DFT results

Formula  Space group  System  Theory  Net moment [μB/atom]
(0001) dhcp cobalt surface  P63/mmc  film 4.0 angstroms in thickness  GGA-PBE  1.66
(110) L10 NiCo surface  P4/mmm  film 5.1 angstroms in thickness  LDA  1.20
monoclinic manganese tungstate  P2/c  -  GGA-PBE  0.83
(110) full-Heusler AlFeCo2 surface  -  film 4.0 angstroms in thickness  GGA-PBEsol  1.18